Calculated properties

* fcc Rh(110) roughened by a half-monolayer strip of its own atoms between two straight steps, step edges separated by terraces of approximately 15.2 Å, cell area in the surface plane 82 Å²: r2SCAN (remark: not checked against measurements) k∥-conserving fraction of electron reflection 0.46, fraction of electrons undergoing interband reflection 0.37
* Al-terminated CsCl-type NiAl(100) roughened by a two-layer-high mound of about one monolayer of its own atoms, 131 Å² surface cell: r2SCAN (remark: not checked against measurements) k∥-conserving fraction of electron reflection 0.19, fraction of electrons undergoing interband reflection 0.19